First-principles data

Formula	Symmetry	Functional	Computed smallest direct gap [eV]
SrBiSbB2O7	R3	TASK	3.988